Simulation summary

| compound | system | theory | remark | per-cell infrared absorption intensity for light polarized normal to the surface [km/mol] |
|---|---|---|---|---|
| low-cristobalite SiO2(101) (single-silanol coverage: 4.9 nm⁻²) | band of the torsion of OH bonded to Si (one mode per cell) at the reacting site after the step O-HfI3* + H → O-HfI2* + HI (earlier: HfI4 binds at O-H and loses I as HI), 1.6 nm² surface cell | DFT-PBEsol | not checked against measurements; the product may have lower forms | 2.1 |